{"compound": "Ga7As2Sb5", "space_group": "Cm, no. 8", "system": "neutral antimony-on-gallium antisite defect (site 6 of 7), supercell of 42 atoms", "method": "r2SCAN+D4", "remark": "doubtful", "net spin moment of the cell [μB]": 0.110, "largest spin moment on one atom [μB]": 0.021}
{"compound": "Mn2GeBr6", "space_group": "C2/m, no. 12", "system": "tellurium dopant on a bromine site (next to 2 Ge and 1 Mn), on 1 of 24 sublattice sites", "method": "r2SCAN+rVV10", "net spin moment of the cell [μB]": 39, "largest spin moment on one atom [μB]": 4.603}